Computed values

1. YPtSb [F-43m], V substituting for Y, 12.5% V: PBE (remark: doubtful: the moment doesn't fit the electron count, so bands are partly filled on this k-mesh) net spin magnetisation per cell 0.662 Bohr magnetons, maximum atom-resolved spin moment 0.511 Bohr magnetons
2. SiP2 [Pbam, orthorhombic], neutral Si self-interstitial, 48-atom supercell, P-rich conditions: PBE+D3 (remark: doubtful: it includes the strain energy of another functional's geometry) energy of formation 2.89 eV
3. ZnHgCdTe3 [Cm, monoclinic]: MACE-MPA-0 (machine-learned potential) (remark: without LO-TO splitting) highest Γ-point phonon frequency 159 cm⁻¹
4. GeBi2Te4 [R3m, rhombohedral], isolated sheet, layer number N = 1: r²SCAN (remark: doubtful) ionisation energy 5.40 eV
5. Sn2S3Se [Cm, monoclinic]: r2SCAN+D3(BJ) mean interlayer distance 6.035 Å
6. MgGeSi2O6 [R3, rhombohedral], isolated sheet, layer count 2: MS2 (remark: doubtful) electron affinity χ 0.77 eV
7. CrOCl [Pmmn, orthorhombic], isolated sheet, layer count 2: PBE ionisation energy 5.71 eV
8. Si7Ge [Cm, monoclinic]: MS2 calculated width of the largest electronic gap close to E_F 0.818 eV, calculated energy gap between occupied and unoccupied states 0.818 eV
9. SiGeO4 [P1], neutral O vacancy (site 2 of 8), 24-atom cell: PBEsol (remark: doubtful) calculated width of the largest electronic gap close to E_F 3.197 eV, calculated energy gap between occupied and unoccupied states 3.197 eV
10. VNiSi [F-43m]: MACE-MPA-0 (machine-learned potential) K_0 168 GPa
11. PbSi5 [P3m1, trigonal]: PBEsol DOS near E_F (about ±0.2 eV) 0.159 states/eV per atom
12. Al4NiPt2Co [Amm2, orthorhombic], Cu replacing Pt (site 2 of 2), doped with 25% copper, biaxially strained by +1.5% in the ordered crystal's own (001) plane: RPBE DOS near E_F (about ±0.4 eV) 0.438 states/eV per atom, spin polarization around the Fermi energy -4.75 %, net spin magnetisation per cell 1.01 Bohr magnetons, maximum atom-resolved spin moment 0.476 Bohr magnetons